DFT results

Compound	Symmetry	System	Functional	Remark	Result
As$_4$HfPd$_4$Ti$_2$	Pm, #6	hole transport	r²SCAN + spin-orbit coupling	The undoped crystal's own electrons and holes change the coefficient by 10 μV/K or more up to 10²⁰ per cm³ at 300 K, up to 10²¹ at 600 K and up to 10²¹ at 900 K, and the second set's often at heavier doping and lower temperature too. Those values, of which some even have their sign reversed, hang on the overlap, and on giving electrons and holes the same relaxation time. r2SCAN can close a real gap. HSE06 gives these bands no gap	thermopower S with 1e+18 carriers/cm³ at 300 K -4 μV/K; thermopower S with 1e+19 carriers/cm³ at 300 K -3 μV/K; thermopower S with 1e+20 carriers/cm³ at 300 K 6 μV/K; thermopower S with 1e+21 carriers/cm³ at 300 K 39 μV/K
F$_7$GaNa$_2$Ni	Imma, #74	-	r²SCAN+U	-	E$_{form}$ -2.82 eV atom⁻¹
Cu2GaAlS4	I-4	at 300 K	r2SCAN meta-GGA	-	wavenumber below which modes carry 50% of the heat in a polycrystal with 100 nm grains 51 1/cm; wavenumber below which modes carry 90% of the heat in a polycrystal with 100 nm grains 95 1/cm
ordered Hg$_{0.5}$Cd$_{0.5}$Te	Cm, #8	at 300 kelvin	r²SCAN+rVV10	-	a-axis κ$_{ph}$ within one 100 nm crystallite 0.44 W/(m K); κ$_L$ along b in a single 100 nm grain 0.57 W/(m K); lattice thermal conductivity κ$_L$ of an individual 100 nm crystallite along the c axis 0.46 W/(m K)
CsDyS$_2$	P6$_3$/mmc, #194	-	r²SCAN+rVV10	-	specific heat c$_v$ at 298 K 0.262 J g⁻¹ K⁻¹
Na2(H2SeO3)(SeO4)·H2O	Cmc21	-	HSE06 hybrid DFT	-	ε$_∞$ 2.49; n 1.58; n$_{max}$ − n$_{min}$ 0.040; reflectance in the transparent region below the gap 0.050; clamped-ion polarisability 14.5 Å³ per formula unit
CoMnP2O7	P1	-	r²SCAN+U	-	mean force-constant self-term for Co 160 N/m; mean force-constant self-term for Mn 134 N/m; mean force-constant self-term for P 998 N/m; mean force-constant self-term for O 359 N/m
Ga$_2$MgN$_4$Sn	I-42m, #121	-	r2SCAN meta-GGA	-	square root of the per-axis mean-square displacement (MSD) of Mg at 298 K 0.070 Å; square root of the per-axis mean-square displacement (MSD) of Ga at 298 K 0.063 Å; square root of the per-axis mean-square displacement (MSD) of Sn at 298 K 0.061 Å; square root of the per-axis mean-square displacement (MSD) of N at 298 K 0.068 Å
Co$_3$Cr$_4$O$_{24}$P$_6$	P-1, #2	-	r²SCAN+U and HSE06	-	ε$_∞$ 3.35; ionic dielectric constant 4.26; n 1.83; n$_{max}$ − n$_{min}$ 0.045; reflectance in the transparent region below the gap 0.086; clamped-ion polarisability 42.0 Å³ per formula unit
Li$_8$N$_2$Se	I4$_1$md, #109	-	r2SCAN meta-GGA	-	mean force-constant self-term for Li 75 N/m; mean force-constant self-term for N 154 N/m; mean force-constant self-term for Se 54 N/m
GeHfSe	P4/nmm, #129	-	r2SCAN meta-GGA	-	electron–phonon mass-enhancement parameter λ 0.11; share of the total EPC constant due to the three lowest-frequency phonon branches 15 %; critical temperature for superconductivity 0.00 K; anisotropic T$_c$ 0.00 K; Sommerfeld constant γ including the electron-phonon factor (1 + λ) 0.80 mJ/(K² mol of formula units); total density of states at E$_F$ (spin up + spin down) 0.10 per eV per atom
rock-salt erbium antimonide	-	hole transport	HSE06 hybrid DFT	-	thermopower S with 1e+18 carriers/cm³ at 300 K -5 μV/K; thermopower S with 1e+19 carriers/cm³ at 300 K -5 μV/K; thermopower S with 1e+20 carriers/cm³ at 300 K -4 μV/K; thermopower S with 1e+21 carriers/cm³ at 300 K 4 μV/K